compound; space group; case; method; remark; result
rock-salt TiN; Fm-3m; Cu migration by the vacancy mechanism, path: the lowest for long-range travel, on Ti's site, paired with a vacancy of Ti; r2SCAN; "a rival form or path lies close; not checked against measurements"; "minimum eigenvalue of ΔPij = Pij(saddle) − ⟨Pij(ground state)⟩, averaged over orientations, P being the elastic dipole tensor (positive for expansion) 3.5 eV; middle eigenvalue of ΔP = P_saddle − ⟨P_ground state⟩, with ⟨ ⟩ the average over orientations (positive for lattice expansion) 11.6 eV; largest principal value of the saddle-point elastic dipole tensor relative to the orientationally averaged ground-state dipole tensor (positive for lattice expansion) 21.7 eV"
(101) surface of α-cristobalite SiO2 with a single-silanol density of 4.9 nm⁻²; -; etch step (*O)3SiBr + HF(g) → (*O)2SiBrF + *OH (HF breaking the Si-O back bond), 1.63 nm² surface cell; r2SCAN+rVV10; -; "slab HOMO energy vs. vacuum before the reaction step -7.97 eV; position of the slab's lowest empty level prior to reaction, with the vacuum level set to zero -1.59 eV; outward supercell dipole with surface-bound products minus that of the starting surface 0.14 e Å"
tetragonal P42/nmc HfO2 with Pb substituting 3.12% of the cation sites and charge-compensating vacancies on 1.56% of the O sites; -; 0 GPa, Hf31PbO63 quasirandom supercell, single configuration; r2SCAN+rVV10; the tetragonal cell is distorted, and is tetragonal only on average; "crystal density 10.526 g cm⁻³; effective IR-active phonon frequency 259 cm-1"
Cu6 cluster on Mo(110); -; no chemical reaction with the support; r2SCAN+rVV10; this method missed its lab check; energy of the heaped or upright form less the flat-lying form 1.05 eV
phosphosilicate glass (PSG) with P:Si = 1:8 (Si32P4O74 model); -; reaction P-O + H2 → P-H + H-O of one molecule with one P-O bond, at one 1.58 Å bond picked for a low product, with the attacked P bonded to 4 O, and the leaving O to 1 P and 1 Si at an angle of 147° to the bond, with the molecule beside it, before it reacts; r2SCAN+rVV10; the glass is a bond-switching model; "attacked-P Bader charge 3.76 e; leaving O Bader charge -1.60 e; Bader charge of the molecule-derived attacking H -0.02 e; Bader effective charge of the H atom that undergoes transfer 0.03 e"
gas-phase dissociation Rh(acac)(cod) → Rh(acac) + cod; -; acac: acetylacetonato, cod: 1,5-cyclooctadiene; r2SCAN-D4//ωB97X-D3(BJ); "not checked against measurements; a ground state's spin is unsure"; bond dissociation energy at 0 K 4.17 eV
gas-phase reaction Zr(NHiPr)(NMe2)3 → ZrH(NMe2)3 + HN=CMe2; -; -; transition-state theory on PBE0-D3(BJ); "not checked against measurements; the saddle lies below the separated products"; "log10(k∞/s⁻¹) at 200 °C -3.8; log10(k∞/s⁻¹) at 300 °C -0.9; log10(k∞/s⁻¹) at 400 °C 1.2"
Al(N(CH3)2)2F* → Al(N(CH3)2)F* + N(CH3)2* on the Al/Co-terminated CoAl(110) surface; -; -; harmonic transition-state theory on RPBE//rev-vdW-DF2; the barrier may be far too high, as the path may not begin at the reactant's lowest pose; "200 °C forward rate constant, log10(k/s⁻¹) 3.9; 300 °C forward rate constant, log10(k/s⁻¹) 5.4; 400 °C forward rate constant, log10(k/s⁻¹) 6.4; log10 of the backward rate constant in site⁻¹ s⁻¹ at 300 °C and unit coverages 5.9; base-10 logarithm of the reactive sticking coefficient at 300 °C -5.6"
Cu2O(100) with 5.6 bridging OH per nm² (a model of copper's native oxide); -; "reaction HfCl4 → HfCl3* + Cl* at a full inhibitor layer of butanethiol (bound by BuSH + OH* → C4H9S* + H2O; 5.6 per nm²), 1.43 nm² cell, gas at 10 Pa"; transition-state theory on optB88-vdW//r2SCAN+rVV10; "not checked against measurements; from a constrained structure, not a true saddle; the final products' energy is unknown; with estimated vibrations"; "log10 of the net turnover frequency in s⁻¹ at 150 °C, neglecting competing reactions -46.3; log10 of the net turnover frequency in s⁻¹ at 250 °C, neglecting competing reactions -37.5; log10 of the net turnover frequency in s⁻¹ at 350 °C, neglecting competing reactions -31.5"
bare α-Al2O3(0001); -; "C atom (in C5H7O2; bonded to O and 2 C; one of 2 alike) of reacted acetylacetone (enol) (split into C5H7O2 (on Al) and H (on O)), coverage 0.73 per nm²"; PBEsol ΔSCF on r2SCAN+rVV10 geometries; "not checked against measurements; other products may be lower; less sure, as electrons probably drifted into a level that the hole pulls down"; ΔBE(C 1s) vs. C bound to O and 2 C in Hacac(g), with bonds of 1.31, 1.38 and 1.49 Å to heavy atoms -0.44 eV
(0001) slab in vacuum with 7 cation layers cleaved from bulk wurtzite GaN (space group P6_3mc); -; before adsorption; r2SCAN+rVV10; not checked against measurements; mean cation q_Bader (cation layer 7 from the +P face) 1.65 e
a bilayer of α-In2Se3-type Ga2Se3 (fourfold side up) on α-In2Se3-type Ga2Se3 (fourfold side down) in AbBcA CaBbC stacking; -; sites lettered from the bottom, anions in capitals; LDA; not checked against measurements; "energy relative to AbBcA BcAaB stacking 18.90 meV per unit cell; vertical distance between the nearest atomic planes of adjacent layers 3.057 Å; interlayer shear mode (SM) frequency for rigid layers 11.9 cm-1; rigid-layer breathing mode frequency 23.6 cm-1"
MgSiO3 (amorphous); -; reaction Si-O + H2O → Si-OH + H-O of one molecule with one Si-O bond, at the bond with the most stable TS found; rev-vdW-DF2 on r2SCAN+rVV10 geometries; "barely checked against measurements; a learned potential made the glass; probably about 0.2 eV too low, to judge by coupled cluster on molecules; the search is unsure in glasses with a metal; the attacked bond doesn't fully break; includes the molecule's move from another atom, where it may react more easily"; E_act with respect to the molecule's most favorable state next to the bond 0.50 eV
wurtzite AlN; -; N-site Cl (ClN), charge -1, spin 1/2, about Cs symmetry, nucleus: Cl with 4 Al at 2.10 to 2.36 Å, part of the defect, 2.31 Å from the atom with the most spin; DD-PBE0 on HSE06 geometries; the sign means little, as η is near 1; eQV_zz/h for ³⁵Cl -2.08 MHz
H-covered Si(001)-(2×1) with unrebonded SB step edges, apart from the reacting sites; -; "reaction GeCl2(g) → GeCl2* (addition to dangling bonds; the Ge atom bridges the two sites) at two neighbouring atoms of a step's edge (bare Si and bare Si), 4.73 nm² surface cell"; HSE06-D3(BJ)//r2SCAN+rVV10; "not checked against measurements; one of the step's bonds has already formed"; adsorption energy before reaction, E(adsorbed) − E(separated) -1.51 eV
tetragonal (P42/nmc) HfO2 with Ba on 3.12% of the cation sites and compensating vacancies on 1.56% of the O sites; -; clamped to the polar phase's (001) plane at +1% biaxial strain, in its own lowest orientation, one quasi-random Hf31BaO63 cell; HSE06 on r2SCAN+rVV10 geometries; "not checked against measurements; the tetragonal cell is distorted, and is tetragonal only on average"; computed Eg (counting any defect levels) 5.95 eV